1. a 6-atom Al cluster on a free monolayer of MoS2, with one top S in 16 missing, lowest form found, unreacted with the surface: rev-vdW-DF2 (remark: the same calculation in r2SCAN+rVV10 missed its lab check) ΔE per atom relative to bulk metal 0.73 eV, mean adsorption energy per atom relative to free atoms (positive = exothermic) 2.62 eV
2. a 4-atom Ru cluster on α-cristobalite SiO2(101) with 4.9 NH2 per nm², lowest form found, unreacted with the surface: rev-vdW-DF2 (remark: the same calculation in r2SCAN+rVV10 missed its lab check; may include a change of the surface itself; the surface is metastable, as it has a lower form; the flat form isn't level) ΔE per atom relative to bulk metal 3.38 eV, mean adsorption energy per atom relative to free atoms (positive = exothermic) 3.78 eV, energy to split into supported clusters of 2 and 2 atoms 3.19 eV
3. a 2-atom Au cluster on TiN(111), with a full layer of O in the places of the next N, lowest form found, unreacted with the surface: GGA-PBEsol (remark: the same calculation in r2SCAN+rVV10 missed its lab check; an idealized termination) ΔE per atom relative to bulk metal 2.02 eV, mean adsorption energy per atom relative to free atoms (positive = exothermic) 1.71 eV
4. 2-atom Rh cluster on the bare, p(2×2)-reconstructed Si(100) surface with buckled dimers, lowest form found, including any reaction with the surface: r2SCAN+rVV10 (remark: this method missed its lab check; it reacts with the surface, and a lower structure may well be missing) ΔE per atom relative to bulk metal 0.31 eV, mean adsorption energy per atom relative to free atoms (positive = exothermic) 5.48 eV
5. Mo_3 cluster on the clean m-HfO2(-111) surface, lowest form found, unreacted with the surface: r2SCAN+rVV10 (remark: this method missed its lab check; a much lower form may have been missed; the flat form isn't level) ΔE per atom relative to bulk metal 2.89 eV, mean adsorption energy per atom relative to free atoms (positive = exothermic) 3.09 eV
6. a 6-atom W cluster on monolayer WSe2, lowest form found, unreacted with the surface: r2SCAN+rVV10 (remark: this method missed its lab check) ΔE per atom relative to bulk metal 3.54 eV, mean adsorption energy per atom relative to free atoms (positive = exothermic) 4.81 eV, energy to split into supported clusters of 3 and 3 atoms 7.61 eV
7. 4-atom Au cluster on Ru(0001), with a full layer of H in fcc hollows, lowest form found, unreacted with the surface: r2SCAN+rVV10 (remark: this method missed its lab check) ΔE per atom relative to bulk metal 0.92 eV, mean adsorption energy per atom relative to free atoms (positive = exothermic) 2.90 eV